Computed values

Within r2SCAN+rVV10, trigonal GST-147 (non-spin-polarized) is found to have a theoretical energy band gap of 0.31 eV. As measured, GeSb4Te7 (amorphous) has an optical gap of 0.5 eV (film, optical transmission).
Within r2SCAN+rVV10, SrAu2Bi4 (P42/mnm) is found to have a theoretical energy band gap of 0.00 eV.
Within revTPSS, Pd5B (P2_1/c, No. 14) is found to have a theoretical energy band gap of 0.00 eV.
Y2Ge5 (Pmmn, No. 59) was studied in DFT-r2SCAN, where its theoretical energy band gap equals 0.00 eV.
SrCu2O2 (I41/amd) was studied in DD-r2SCANH with spin-orbit coupling, where its theoretical energy band gap equals 3.53 eV. In the lab, it shows an optical gap of 3.3 eV (tetragonal, direct, approximate).
Zr6O2N (P-31m, No. 162) was studied in DFT-r2SCAN, where its theoretical energy band gap equals 0.00 eV.
PdGeS (Pca2_1, No. 29) was studied in DD-RSH-CAM with spin-orbit coupling, where its theoretical energy band gap equals 0.29 eV.
GaSiTe (R-3m) was studied in DFT-HSE06, where its theoretical energy band gap equals 1.59 eV.
Ba2Sc2O5 (Ima2, No. 46) was studied in DFT-HSE06, where its theoretical energy band gap equals 4.19 eV.
Within DFT-HSE06, KIn5S7 (P21/m) is found to have a theoretical energy band gap of 2.00 eV.
Within r2SCANh, Mg16Ta7VN24 (Pm, No. 6) (non-spin-polarized) is found to have a theoretical energy band gap of 3.65 eV.
HfV3O9 (Cc, No. 9) was studied in r2SCANh, where its theoretical energy band gap equals 1.42 eV.